Computed values

Task: estimate the r2SCAN+rVV10 result for the reaction Si-N + HBr → Si-Br + H-N of one molecule with one Si-N bond in hydrogenated a-SiCN containing 39 atom % H (Si36N22C28H54 supercell) (at one 1.79 Å bond picked for a low product, with the attacked Si bonded to 4 N, and the leaving N to 3 Si at angles of 112° and 127° to the bond, in the product) (remark: the glass is a bond-switching model).
Answer: distance of the departing nitrogen atom from the attacked silicon atom 3.17 angstrom, internuclear distance r between the attacked silicon and the bromine of the attacking molecule 2.29 angstrom, d(Br_molecule–H_transferred) 5.01 angstrom and d(N_leaving–H_transferred) 1.01 angstrom

Q: What does r2SCAN+rVV10 give for the reaction Si-N + NH3 → Si-NH2 + H-N of one molecule with one Si-N bond in amorphous Hf2Si2O5N2 (at one 1.78 Å bond picked for a low transition state and for a low product, with the attacked Si bonded to 3 O and 1 N, and the leaving N to 3 Si at angles of 116° and 120° to the bond, with the molecule beside it, before it reacts) (remark: a learned potential made the glass)?
A: The distance of the departing nitrogen atom from the attacked silicon atom is 1.92 angstrom, the internuclear distance r between the attacked silicon and the nitrogen of the attacking molecule is 1.87 angstrom, the d(N_molecule–H_transferred) is 1.03 angstrom and the d(N_leaving–H_transferred) is 2.47 angstrom.

Q: What does r2SCAN+rVV10 give for the reaction Si-N + NH3 → Si-NH2 + H-N of one molecule with one Si-N bond in amorphous SiOCN containing 11 atomic percent hydrogen (modeled as Si40O40N18C10H14) (at one 1.73 Å bond picked as typical, with the attacked Si bonded to 2 O, 1 N and 1 C, and the leaving N to 3 Si at angles of 116° and 118° to the bond, with the molecule beside it, before it reacts) (remark: the glass is a bond-switching model)?
A: The distance of the departing nitrogen atom from the attacked silicon atom is 1.73 angstrom, the internuclear distance r between the attacked silicon and the nitrogen of the attacking molecule is 4.77 angstrom, the d(N_molecule–H_transferred) is 1.02 angstrom and the d(N_leaving–H_transferred) is 4.84 angstrom.

Task: estimate the r2SCAN+rVV10 result for the reaction Si-N + H2 → Si-H + H-N of one molecule with one Si-N bond in amorphous Si2N2O (at one 1.88 Å bond picked for a low transition state and for a low product, with the attacked Si bonded to 4 N, and the leaving N to 3 Si at angles of 89° and 156° to the bond, with the molecule beside it, before it reacts) (remark: a learned potential made the glass).
Answer: distance of the departing nitrogen atom from the attacked silicon atom 1.89 angstrom, distance from the molecule-derived attacking H to the attacked Si site 2.42 angstrom, H–H separation between the attacking and transferring atoms of the molecule 0.75 angstrom and d(N_leaving–H_transferred) 2.25 angstrom

Q: What does r2SCAN+rVV10 give for the reaction Si-N + H2O → Si-OH + H-N of one molecule with one Si-N bond in hydrogenated a-SiCN containing 21 atom % H (Si46N32C26H28 supercell) (at one 1.84 Å bond picked for a low transition state, with the attacked Si bonded to 1 N and 3 C, and the leaving N to 3 Si at angles of 84° and 132° to the bond, in the product) (remark: the glass is a bond-switching model)?
A: The distance of the departing nitrogen atom from the attacked silicon atom is 3.07 angstrom, the internuclear distance r between the attacked silicon and the oxygen of the attacking molecule is 1.65 angstrom, the d(O_molecule–H_transferred) is 2.09 angstrom and the d(N_leaving–H_transferred) is 1.01 angstrom.

Q: What does r2SCAN+rVV10 give for the reaction Si-N + H2S → Si-SH + H-N of one molecule with one Si-N bond in amorphous silicon nitride with 20 at.% incorporated H (SiN:H, simulated as Si44N62H26) (at one 1.79 Å bond picked for a low transition state, for a low product and as typical, with the attacked Si bonded to 1 H and 3 N, and the leaving N to 1 H and 2 Si at angles of 109° and 136° to the bond, in the product) (remark: the glass is a bond-switching model)?
A: The distance of the departing nitrogen atom from the attacked silicon atom is 2.62 angstrom, the internuclear distance r between the attacked silicon and the sulfur of the attacking molecule is 2.15 angstrom, the d(S_molecule–H_transferred) is 2.73 angstrom and the d(N_leaving–H_transferred) is 1.02 angstrom.

Q: What does r2SCAN+rVV10 give for the reaction Si-N + H2 → Si-H + H-N of one molecule with one Si-N bond in Si52N56H16 model of Si-rich a-SiN:H with 13% hydrogen content (at one 1.79 Å bond picked for a low product, with the attacked Si bonded to 3 N and 1 Si, and the leaving N to 3 Si at angles of 111° and 128° to the bond, with the molecule beside it, before it reacts) (remark: the glass is a bond-switching model)?
A: The distance of the departing nitrogen atom from the attacked silicon atom is 1.79 angstrom, the distance from the molecule-derived attacking H to the attacked Si site is 3.07 angstrom, the H–H separation between the attacking and transferring atoms of the molecule is 0.74 angstrom and the d(N_leaving–H_transferred) is 2.38 angstrom.

Task: estimate the r2SCAN+rVV10 result for the reaction Si-N + HF → Si-F + H-N of one molecule with one Si-N bond in Si4O5N2 glass (at one 1.71 Å bond picked as typical, with the attacked Si bonded to 1 O and 3 N, and the leaving N to 3 Si at angles of 113° and 119° to the bond, in the product) (remark: a learned potential made the glass; the attacked bond doesn't fully break).
Answer: distance of the departing nitrogen atom from the attacked silicon atom 1.88 angstrom, internuclear distance r between the attacked silicon and the fluorine of the attacking molecule 1.69 angstrom, d(F_molecule–H_transferred) 2.08 angstrom and d(N_leaving–H_transferred) 1.03 angstrom